| formula | case | theory | remark | smallest bonded N–Ga distance [Å] | maximum N–Ga bond length [Å] | N(surface)-Ga(adsorbate) bond distance [Å] |
|---|---|---|---|---|---|---|
| bare GaN(10-10) | surface N atom (bonded to 3 Ga, and to Ga of the adsorbate; level with the adsorbate-free surface's top heavy atom) beside intact adsorbed GaMe3, coverage 1.01 per nm² | r2SCAN+rVV10 | at best metastable, as a reacted form is lower | 1.86 | 1.93 | 2.09 |